Calculated properties

Crystal & Space group & Case & Functional & Calculated photodiode E_g [eV] \\
\hline
BiNaO2 & C2/c & wavelength: 430, thickness: 400, diameter: 20, bias: 0.8, gap: HSE06, bands: semilocal & HSE06, with r²SCAN's spin-orbit correction & 2.02 \\